When Ru2Si [Pnma] is calculated with r²SCAN, the volume is 13.0 Å³ per atom. When HfGe2O6 [C2/c, No. 15] is calculated with HSE, the calculated band gap is 5.97 eV. We ran HSE06+MBD-FI (on r²SCAN+rVV10's structures) on AlGeTe [R-3m] (scheme: MBD-FI, parts: layers) and found that its exfoliation energy in HSE06+MBD-FI is 12.7 meV/Å². We ran the Bethe-Salpeter equation (on r²SCAN's bands) on IrSbS [Pca21, No. 29] and found that its binding energy of the lowest singlet exciton by the Bethe-Salpeter equation is 0.071 eV, its height of the lowest singlet exciton above the lowest triplet is 10.1 meV and its separation of the lowest singlet from the first that isn't dark is 0.000 meV. We ran r²SCAN+rVV10, calibrated on SnCu2BaSe4 [Ama2, No. 40] and found that its isomer shift of ¹¹⁹Sn is 1.80 mm/s. We ran r²SCAN, from the optical spectrum on Zr5Si4 [P41212, No. 92] and found that its plasma energy of the free electrons is 2.17 eV. We ran phonons alone in r²SCAN, at 300 K on BaCuSi [P213] and found that its mean free path of electrons at 300 K in r2SCAN, with any correction for spin-orbit coupling is 4.3 nm and its phonon-limited resistivity at 300 K in r2SCAN, with any correction for spin-orbit coupling is 95.93 μΩ cm. We ran TASK on Ba2CaO3 [P-3m1] and found that its calculated excess of the least direct gap over the band gap in TASK is 0.13 eV. We ran r²SCAN+U on CrSb3P6O24 [R3, No. 146] and found that its shear modulus is 51 GPa and its Young's modulus is 125 GPa. When SnPtSc [P-62c, No. 190] is calculated with r²SCAN, from the optical spectrum, the plasma energy of the free electrons is 1.91 eV. We ran HSE on KGe3As3 [Pnma, No. 62] and found that its calculated least direct gap is 1.60 eV. We ran Boltzmann transport with scattering in proportion to the density of states (r²SCAN's bands fitted to HSE06's, with spin-orbit coupling) on InScSe2 [R-3m, No. 166] (temperature: 600, bands: hse06, doping: 19) and found that its Seebeck coefficient with 10¹⁹ electrons per cm³ at 600 K, with scattering in proportion to the density of states is -244 μV/K and its Seebeck coefficient with 10¹⁹ holes per cm³ at 600 K, with scattering in proportion to the density of states is 164 μV/K. We ran r²SCAN with the coupling to phonons on Hf3Sc2N4 [C2/m, No. 12] and found that its Sommerfeld coefficient γ in r2SCAN is 10.51 mJ/(mol K²). We ran r²SCAN on SnAl2Ti5 [Fmmm, No. 69] and found that its volume is 17.5 Å³ per atom. When Rh5Ni3 [Cmmm, No. 65] is calculated with GGA-PBEsol, the shear modulus is 121 GPa and the Young's modulus is 314 GPa. We ran r²SCAN+rVV10 on the (10-13) surface of Ga2TeS [P3m1] (remark: perhaps lowered by a distortion) and found that its surface energy is 0.28 J/m². When NdPrSb4 [C2/m, No. 12] is calculated with DFT-LDA, the shear modulus is 32 GPa and the Young's modulus is 82 GPa. We ran Boltzmann equation in r²SCAN on Al2InN3 [P63mc, No. 186] (temperature: 300) and found that its mean lattice thermal conductivity in r2SCAN at 300 K is 93.3 W/(m K), its lattice thermal conductivity in its worst direction at 300 K by the Boltzmann equation in r2SCAN is 50.05 W/(m K), its ratio of the best direction's lattice thermal conductivity to the worst's at 300 K by the Boltzmann equation in r2SCAN is 2.30, its mean width of the phonons, as a share of their frequency, at 300 K by the Boltzmann equation in r2SCAN is 0.30 % and its share of the lattice thermal conductivity that is tunnelling between modes at 300 K by the Boltzmann equation in r2SCAN is 0.00 %. When MgPtAu2O4 [P2/m] is calculated with HSE, the volume is 12.8 Å³ per atom. When Y6MnSi2S14 [P3] is calculated with r²SCAN (remark: without scattering by spins), the lattice thermal conductivity along a at 300 K by the Boltzmann equation in r2SCAN is 1.87 W/(m K), the lattice thermal conductivity along b at 300 K by the Boltzmann equation in r2SCAN is 1.87 W/(m K), the lattice thermal conductivity along c at 300 K by the Boltzmann equation in r2SCAN is 2.13 W/(m K), the mean lattice thermal conductivity with one isotope of each element at 300 K by the Boltzmann equation in r2SCAN is 1.97 W/(m K) and the lattice thermal conductivity in its best direction at 300 K by the Boltzmann equation in r2SCAN is 2.13 W/(m K). When MgCaS2 [R-3m, No. 166] is calculated with Boltzmann equation in r²SCAN+rVV10, the share of the lattice thermal conductivity that is tunnelling between modes at 300 K by the Boltzmann equation in r2SCAN is 2.28 %, the ratio of the best direction's lattice thermal conductivity to the worst's at 300 K by the Boltzmann equation in r2SCAN is 1.17, the lattice thermal conductivity in its worst direction at 300 K by the Boltzmann equation in r2SCAN is 10.32 W/(m K), the mean width of the phonons, as a share of their frequency, at 300 K by the Boltzmann equation in r2SCAN is 1.19 % and the mean lattice thermal conductivity in r2SCAN with dispersion forces at 300 K is 10.9 W/(m K). When Zr2HfC3 [P-3m1, No. 164] is calculated with phonons alone in r²SCAN, at 300 K, the mean free path of electrons at 300 K in r2SCAN is 21.7 nm. When WNb2Ba4O12 [R-3m, No. 166] is calculated with r²SCANh, the calculated least direct gap is 3.99 eV, the calculated band gap with spin-orbit coupling is 3.92 eV, the density is 6.77 g/cm³ and the energy above competing phases is 18 meV/atom. When IrY6O12 [R-3, No. 148] is calculated with r²SCAN (remark: without scattering by spins), the lattice thermal conductivity along a at 300 K by the Boltzmann equation in r2SCAN is 5.01 W/(m K), the lattice thermal conductivity along b at 300 K by the Boltzmann equation in r2SCAN is 5.01 W/(m K), the lattice thermal conductivity along c at 300 K by the Boltzmann equation in r2SCAN is 6.25 W/(m K), the mean lattice thermal conductivity with one isotope of each element at 300 K by the Boltzmann equation in r2SCAN is 5.43 W/(m K) and the lattice thermal conductivity in its best direction at 300 K by the Boltzmann equation in r2SCAN is 6.25 W/(m K). When Ti4MgN5 [Immm, No. 71] is calculated with r²SCAN, the formation energy is -1.81 eV per atom. When ScSiH [Cmcm, No. 63] is calculated with r²SCAN, the magnetic moment is 0.00 μB per atom. When Sr2MgB2O6 [C2/m, No. 12] is calculated with r²SCAN+rVV10, the magnetic moment is 0.00 μB per atom. We ran r²SCAN+rVV10 on the (11-23) surface of MgHgTeSe [R3m] and found that its surface energy is 0.50 J/m². When LiCuO [I4/mmm] is calculated with HSE, the calculated band gap is 2.29 eV. We ran r²SCAN, for the best-conducting or the mean polarisation on Ga2Cr4CN [P-3m1, No. 164] (remark: above a zero of ε1 at 0.41 eV that is too damped to count) and found that its energy of the lowest plasmon for the best-conducting or the mean polarisation is 13.67 eV. When CuMgAs [Pnma, No. 62] is calculated with Boltzmann equation in r²SCAN, the share of the lattice thermal conductivity that is tunnelling between modes at 300 K by the Boltzmann equation in r2SCAN is 27.00 %, the ratio of the lattice thermal conductivity in r2SCAN at 300 K in the best direction to that in the worst is 1.13, the lattice thermal conductivity in r2SCAN at 300 K in the worst direction is 1.11 W/(m K), the mean width of the phonons, as a share of their frequency, in r2SCAN at 300 K is 5.7 % and the mean lattice thermal conductivity at 300 K by the Boltzmann equation in r2SCAN is 1.18 W/(m K). When FeBi2NaO6 [R3, No. 146] is calculated with r²SCAN+U, the formation energy is -1.43 eV per atom.